Computed values

## bare cubic TaN(100), distorted, reaction H2 → H* + H* (on the surface's metal atoms), 1.54 nm² supercell
rev-vdW-DF2//r2SCAN+rVV10 results
remark: not checked against measurements; a structure isn't fully relaxed; its electronic state is in doubt; the ideal slab's distortion is peculiar to this cell
reaction energy before product desorption, relative to the separated reactants: -0.83 eV

## P42/nmc-phase Hf0.5Zr0.5O2 with 6.25% Sn cation substitution and uncompensated vacancies on 3.12% of the O sites, stress-free, Hf15Zr15Sn2O62 SQS supercell, one configuration
r2SCAN+rVV10 results
effective CN of Sn: 4.2
average bond distance of Sn to its bonded neighbors: 2.194 Å
effective CN of Hf: 6.3
average bond distance of Hf to its bonded neighbors: 2.128 Å
effective CN of Zr: 6.6
average bond distance of Zr to its bonded neighbors: 2.145 Å

## amorphous indium gallium zinc oxide with an atomic ratio of In:Ga:Zn = 2:3:1, In atom (neighbours O at 2.10, 2.11, 2.15, 2.25, 2.29 and 2.63 Å; nearest metal Ga at 3.12 Å; 4.17 Å from the defect) at an O vacancy (charge +1; the missing O was bonded to 2 In and 1 Ga; nearest metals In at 1.7 Å, Ga at 1.8 Å, In at 2.5 Å, Ga at 2.9 Å and Zn at 3.0 Å)
DFT (r2SCAN) results
remark: a learned potential made the glass; this form is never the stable one in HSE06
s-orbital spin population in the atom's PAW sphere: 0.003 electrons
p-electron spin moment of the atom within its PAW sphere: 0.003 electrons
local d spin magnetization in the PAW sphere: 0.001 electrons

## non-polar orthorhombic HfO2 (space group Pbcn) doped with 3.12 cat.% Si, stress-free, Hf31SiO64 SQS supercell, one configuration
HSE06 on r2SCAN+rVV10 geometries results
remark: not checked against measurements
offset of the highest occupied level from that of the polar Pca2_1 phase, aligned at the anions: -0.25 eV
lowest unoccupied level relative to that of the polar Pca21 phase, aligned at the anions: -0.13 eV

## a vacancy of Se in free-standing monolayer MoSSe (Janus 2H)
r2SCAN+rVV10 results
remark: such values missed their lab check
charge-state transition level (0/-1) referenced to the VBM: 1.40 eV
charge-state transition level (0/-1) under the CBM: 0.27 eV
defect level ε(0/-1) with respect to the vacuum level: -4.48 eV

## α-AlF3(01-12) + 1 AlF3, ligand transfer F* + TiCl4 → Cl* + TiFCl3, which hands Cl to the added Al atom (originally bonded to 5 F), 1.92 nm² surface cell
rev-vdW-DF2//r2SCAN+rVV10 results
remark: not checked against measurements
initial-state adsorption energy E_ads (negative values indicate binding): -1.26 eV
reaction energy ΔE = E(separated products) − E(separated reactants): 0.11 eV
reaction energy from the separated reactants to the adsorbed products, before desorption: -1.32 eV
energy to desorb the gaseous product: 1.43 eV

## wurtzite GaN (space group P6_3mc), Be at the Ga position, spin-polarized, total moment 1 μB at charge state 0 and 0 μB at charge state -1
DFT (r2SCAN) results
remark: one charge would lose its carrier to a band; this level is far from its measurements
mass-weighted structural difference ΔQ = (Σ m_i ΔR_i²)^½ between charge states 0 and -1: 2.33 amu^½ Å
largest atom displacement on changing charge state, 0/-1: 0.39 Å

## tetragonal LuNi2Si2 (space group I4/mmm)
DFT-PBEsol results
remark: not checked against measurements
a-axis Drude plasma energy squared: 21.2 eV²
cc component of the squared intraband plasma frequency, (ħω_p,cc)²: 37.7 eV²

## cubic CoAl (space group Pm-3m), isolated 4.99 nm thick (110) slab, thickness 25 ML, temperature 300 K, current direction [001], resolved by atomic-sphere weights
DFT-PBEsol results
relative contribution of atomic layer 1 from the top (aluminum and cobalt) to the ballistic conductance: 8.4 %
relative contribution of atomic layer 2 from the top (aluminum and cobalt) to the ballistic conductance: 4.4 %
relative contribution of atomic layer 3 from the top (aluminum and cobalt) to the ballistic conductance: 3.5 %
relative contribution of atomic layer 4 from the top (aluminum and cobalt) to the ballistic conductance: 3.2 %
relative contribution of atomic layer 5 from the top (aluminum and cobalt) to the ballistic conductance: 3.5 %
relative contribution of atomic layer 6 from the top (aluminum and cobalt) to the ballistic conductance: 3.5 %

## amorphous HfO2 surface with OH at an areal density of 6.7 nm⁻², surface O atom (bonded to 2 Hf, and to Hf of the adsorbate; 0.9 Å below the adsorbate-free surface's top heavy atom) beside reacted HfCp(NMe2)3 (split into C9H17HfN2 (on O) and C2H7N (with H from the slab, with no bond to the surface)), surface coverage 0.84 nm⁻²
r2SCAN ΔSCF on r2SCAN+rVV10 geometries results
remark: its lab check passed, but had no case like this; one small patch, and a learned potential made the glass; other products may be lower
O 1s BE (vs. E_vac of the adsorbate-free surface, one-point calibration to experiment): 534.28 eV
O 1s relative binding energy (substrate line set to zero): -0.07 eV
ΔBE_initial(O 1s) vs. substrate peak: -0.09 eV
final-state contribution to the O 1s core-level shift relative to the substrate peak: 0.02 eV

## SiH3SiH2* fragmentation step giving SiH3* + SiH2* on an Mo(111) slab
RPBE//rev-vdW-DF2 results
activation barrier relative to the adsorbed reactant: 0.20 eV

## Hf0.5Zr0.5O2 in the polar orthorhombic Pca2_1 phase, (101) film, -2% biaxial strain, Hf16Zr16O64 SQS cell, single domain, axis 1 = long axis, axis 3 ∥ P (fluorite reference)
DFT (LDA) results
remark: not checked against measurements
piezoelectric stress constant e33: -1.95 C/m²
piezoelectric stress constant e31: -1.14 C/m²
piezoelectric stress constant e32: -1.88 C/m²
piezoelectric stress constant e15: -0.17 C/m²
piezoelectric stress constant e24: 0.71 C/m²

## amorphous Ga-Zn oxide (Ga:Zn = 1:5), Zn atom (bonded to 4 O; 3.47 Å from the defect) at interstitial H (charge +1; as a hydroxyl; nearest metals Ga at 2.3 Å, Zn at 2.6 Å, Ga at 2.7 Å, Zn at 2.9 Å and Zn at 3.1 Å)
LAK on r2SCAN geometries results
remark: such values missed their lab check; a learned potential made the glass
nuclear quadrupole coupling constant C_Q of ⁶⁷Zn: -24.7 MHz

## Al(C2H5)F(a) → AlF(a) + C2H5(a) at the Al-terminated RuAl(100) surface
optB88-vdW//rev-vdW-DF2 results
remark: this method puts whole depositions too far uphill
Δ_rE for separately adsorbed species: 0.32 eV

## TiN(111) slab with NH groups filling all the positions that would continue the N sublattice, tetrakis(dimethylamido)hafnium adsorbed, 0.93 nm² supercell
RPBE//r2SCAN+rVV10 results
remark: not checked against measurements
non-dissociative adsorption energy (negative if bound): 0.82 eV

## Mo adatom on a freestanding 2H-WS2 monolayer
hybrid DFT (HSE06) results
remark: the same atoms are lower as another defect; not checked against measurements
formation energy for charge state q = 0, with μ_Mo from body-centered cubic Mo: 4.91 eV